DFT results

| compound | space group | case | theory | WF [eV] |
|---|---|---|---|---|
| V5P3 | P63/mcm | (10-10) surface | DFT (r2SCAN) | 4.59 |
| RuAuBe2 (210) | No. 225 | - | r2SCAN+rVV10 | 4.73 |
| Na2PdP (100) | No. 63 | - | r2SCAN+rVV10 | 2.42 |
| Re3Rh | P63/mmc | (10-13) surface | DFT (r2SCAN) | 4.63 |